Computed values

fluorinated (1̄11) facet of m-HfO₂ carrying 18.3 F per square nanometre, reaction Hf* + F* + CH3COOH(g) → Hf(CH3COO)* + HF(g) at a top Hf atom (originally bonded to already come out onto the surface, 6.3 Å from its site, and has 6 F), 1.31 nm² supercell with the surface rebuilt; ωB97M-V//r²SCAN+rVV10 (remark: not checked against measurements; a state may be metastable; the surface has many rebuilt forms, and lower ones may exist; the surface is metastable, as it has a lower form); ΔE_uptake of the ligand -0.35 eV
face-centered cubic iridium, pair made of a Ga substitutional and the vacancy, most stable configuration on the diffusion path; DFT (PBEsol) (remark: this method missed its lab check); lowest eigenvalue of the elastic dipole tensor (positive for lattice expansion) -12.7 eV; median of the three elastic dipole tensor eigenvalues (positive when the crystal tends to expand) -11.9 eV; elastic dipole tensor, max. principal value (> 0 for expansion) -10.9 eV
o-phase HfO₂(100) on an amorphous SiO₂ layer, O atom (bonded to 1 O at 1.42 Å and 2 Hf at 2.03 to 2.16 Å; bonded to the added O; 0.1 Å into the orthorhombic HfO2 from the interface) at interstitial O (charge 0; 1.3 Å into the amorphous SiO2 from the interface) in a stack; PBEsol ΔSCF on HSE06 geometries (remark: atoms' shifts narrowly missed their lab check; one small model of the interface; a final state kept from drawing electrons into an empty level); O 1s CLS vs. the same atom with the defect absent 1.50 eV; O 1s chemical shift due to initial-state effects, relative to the same atom in the defect-free system 1.60 eV; O 1s ΔBE, final-state part (with defect minus without, same atom) -0.10 eV
vacancy-compensated Na-doped wurtzite ZnO (Na on 4.17% of cation sites, vacancies on 2.08% of O sites), fully relaxed Zn₄₆Na₂O₄₇ supercell, one special quasi-random structure; DFT (PBEsol) (remark: not checked against measurements); electromechanical coupling coefficient k_t² 7.7 %
amorphous In-Ga-Zn-O (In:Ga:Zn = 5:1:6), O atom (bonded to 2 In and 2 Zn at 1.97 to 2.18 Å), quenched sample no. 2, free of defects; LAK on r²SCAN geometries (remark: such values missed their lab check; a learned potential made the glass); nuclear quadrupole coupling constant C_Q of ¹⁷O -1.30 MHz
decomposition step of surface-bound cyclic C(CC)CCHCHCHCH to cyclic C(CC)CCCHCHCH plus adsorbed H on Ru(101̄5); r²SCAN+rVV10//rev-vdW-DF2 (remark: not checked against measurements); reaction energy for separately adsorbed reactants and products 0.01 eV
gaseous MeOH, name: methanol; binary-encounter-Bethe (BEB) theory on Hartree-Fock orbitals with an ωB97M-V threshold; maximum total electron-impact ionization cross section 4.81 Å²
amorphous carbon-doped silicon oxide (SiCOH) with a methyl/Si molar ratio of unity (represented by Si₂₂C₂₂O₃₃H₆₆), reaction Si-O + NH3 → Si-NH2 + H-O of one molecule with one Si-O bond, product structure for one 1.62 Å bond taken as typical, between an attacked Si with 3 O and 1 C nearest neighbours and a leaving O with 2 Si at 150° to the bond; r²SCAN+rVV10 (remark: the glass is a bond-switching model); attacked-Si Bader charge 3.13 e; Bader effective charge of the departing O atom -1.48 e; Bader charge of the nitrogen from the molecule -1.63 e; Bader charge of the transferred hydrogen 0.66 e
3R-MoS2 (R3m), interstitial H; G0W0@r²SCAN + r²SCAN+rVV10 relaxation energies (remark: a lower state may be missing; a charge may not be stable; not converged with the cell's size; not checked against measurements); (1+/0) thermodynamic transition level above the valence band edge 0.85 eV; (0/1−) thermodynamic transition level above the valence band edge 1.08 eV
Co_2 on ML 1T-HfS₂, minimum-energy configuration found, non-reacted with the surface; r²SCAN+rVV10 (remark: this method missed its lab check; rests on an intact structure that is metastable against reacting with the surface); island binding energy per atom with respect to well-separated adatoms (> 0 if bound) -0.22 eV; energy required to detach a single atom from the cluster onto the bare surface as an isolated adatom -0.44 eV; Eb = (E_slab + n E_atom − E_cluster/slab)/n 3.32 eV
added nitrogen atom in amorphous TiSi, in one cell, at the highest saddle of the easiest endless path, with nearby atoms Ti 1.93, Si 1.95, Si 2.01, Ti 2.02, Ti 2.04 Å away, without zero-point energy; RPBE on rescaled r²SCAN geometries (remark: not checked against measurements; a site's energy may be too low, if the glass itself settled; for H in metallic glasses such barriers are mostly above the measured ones; a learned potential made the glass); diffusion activation energy 1.85 eV
amorphous InGaZnO4 of low density (4.75 g/cm³), Ga atom (neighbours O at 1.83, 1.86, 1.86 and 1.93 Å; nearest metal In at 2.99 Å), defect-free, quenched sample 3; LAK ΔSCF on r²SCAN geometries (remark: not checked against measurements; a learned potential made the glass); Ga 2p chemical shift in binding energy, referenced to the average of all Ga sites in the defect-free film -0.03 eV
amorphous In-Ga-Zn-O (In:Ga:Zn = 1:1:4), O atom (bonded to 1 Ga and 3 Zn; 3.01 Å from the defect) at an O vacancy holding one H (charge +1; as H on metal; the missing O was bonded to 4 Zn; nearest metals Zn at 2.1 Å, Zn at 2.3 Å, Zn at 2.4 Å, Zn at 2.6 Å and Zn at 3.3 Å); DFT (r2SCAN) (remark: such values missed their lab check; a learned potential made the glass; includes a lasting rearrangement of the glass); nuclear quadrupole coupling constant C_Q of ¹⁷O -1.02 MHz; quadrupolar asymmetry parameter ηQ 0.60
monoclinic (P21/c) Hf0.5Zr0.5O2 with Mn on 3.12% of the cation sites and compensating vacancies on 1.56% of the O sites, stress-free, one quasi-random Zr16Hf15MnO63 cell; r²SCAN+rVV10; CN_eff(O) 3.4; d_mean(O), bond length 2.133 Å
w-ZnO:Sr with Sr at 4.17% of cation sites, fully relaxed Zn₄₆Sr₂O₄₈ supercell, one special quasi-random structure; hybrid DFT (HSE06) (remark: not checked against measurements); piezoelectrically stiffened longitudinal sound velocity along the c axis 6.28 km s⁻¹
SiF₄ on a β-Si₃N₄(0001) substrate with OH and NH areal densities of 6.0 and 6.0 nm⁻², respectively, not dissociated, surface concentration 0.67E14 cm-2; rev-vdW-DF2//r²SCAN+rVV10 (remark: not checked against measurements; the surface is metastable, as it has a lower form); adsorption energy E_ads (negative = exothermic) -0.26 eV
uncovered W(100) substrate, one impact of a neutral 15 eV He atom, incidence: normal, impact parameters: 1.08 Å (first-layer W) and 1.44 Å (W, 1.5 Å deep), slab temperature: 0 K, depth origin: topmost host atom, positive downward; r²SCAN molecular dynamics (remark: one trajectory, not a mean); instantaneous projectile kinetic energy (t = 16.4 fs) 9.42 eV; instantaneous projectile kinetic energy (t = 19.9 fs) 5.58 eV; instantaneous projectile kinetic energy (t = 28.6 fs) 1.78 eV; instantaneous projectile kinetic energy (t = 32.7 fs) 8.73 eV; instantaneous projectile kinetic energy (t = 41.2 fs) 12.21 eV; instantaneous projectile kinetic energy (t = 46.5 fs) 12.30 eV
H-covered Ge(001)-2×1, neutral Ga atom on Ge's site, 1.28 nm² cell; r²SCAN+rVV10; average Ga–host bond length in the topmost atomic layer 2.50 Å; mean Ga–host bond length d_avg at a site in the second atomic layer 2.45 Å; mean length of the Ga atom's bonds to the host (in the third atomic layer (between the dimer rows)) 2.46 Å; mean length of the Ga atom's bonds to the host (in the third atomic layer (under a dimer row)) 2.42 Å; mean length of the Ga atom's bonds to the host (in the fourth atomic layer (between the dimer rows)) 2.45 Å; mean length of the Ga atom's bonds to the host (in the fourth atomic layer (under a dimer row)) 2.41 Å
amorphous ternary oxide containing gallium and zinc in a mole ratio of 1 to 2, Zn atom (bonded to 4 O; 2.57 Å from the defect) at an O vacancy holding two H (charge +2; as one H on metal and a hydroxyl; the missing O was bonded to 2 Ga and 1 Zn; nearest metals Ga at 1.8 Å, Ga at 1.9 Å, Zn at 2.3 Å, Zn at 2.7 Å and Zn at 3.6 Å); HSE06 on r²SCAN geometries (remark: such values missed their lab check; a learned potential made the glass); QCC C_Q for Zn-67 -5.8 MHz
TiN(111)/m-HfO₂(001)/TiN(111) stack with an interstitial O, 0.9 Å from the outermost atomic plane of the electrode at interface 1, 6.3×10¹³ cm⁻²; DFT (PBEsol) (remark: one site in one model; the oxide holds a little charge at the Fermi level; only its sign was checked against measurements); change in electron barrier height, ΔΦB,n (positive = higher EWF) 0.04 eV
bare (010) surface of NiSi (space group Pnma, b < a and b < c), Cl atom (bonded to Si of the surface; one of 2 alike) of reacted WCl6 (split into Cl4W (on Ni and Si) and 2 × Cl (on Si)), coverage 0.89 × 10¹⁴ cm⁻²; PBEsol ΔSCF on r²SCAN+rVV10 geometries (remark: its lab check passed, but had no case like this; the thin slab distorts; the surface is metastable, as it has a lower form; other products may be lower); Cl 2p3/2 binding energy (referenced to the Fermi level, calibrated to one measured line) 198.56 eV
cation-terminated In₀.₅Ga₀.₅As(001) capped with Al₂O₃, O atom (bonded to 3 Al at 1.77 to 2.12 Å; 2.8 Å from the defect's centre; 2.7 Å into the amorphous Al2O3 from the interface) at an O vacancy (charge 0; 3.3 Å into the amorphous Al2O3 from the interface) in a stack; PBEsol ΔSCF on HSE06 geometries (remark: atoms' shifts narrowly missed their lab check; one small model of the interface; the alloy is an ordered stand-in); O 1s CLS vs. the same atom with the defect absent 0.45 eV; O 1s chemical shift due to initial-state effects, relative to the same atom in the defect-free system 0.59 eV; O 1s ΔBE, final-state part (with defect minus without, same atom) -0.14 eV
CoAl(110) slab, Al/Co-terminated, with adsorbed atomic P; rev-vdW-DF2; closest P(ads)–Co(surf) contact 2.15 Å; closest P(ads)–Al(surf) contact 2.61 Å
amorphous Al₂O₃ with 7.2 OH per 100 Å² of surface, reaction RuCpEt(CO)2 → Ru(C5H5)Et(CO)* + CO (RuCpEt(CO)2 = dicarbonyl(cyclopentadienyl)(ethyl)ruthenium), A = 1.11 nm² per cell; r²SCAN+rVV10 (remark: this method missed its lab check on barriers; includes a surface proton's move; one patch of a glass that a learned potential made; the slab has a lower form); Ea from the adsorbed state 2.21 eV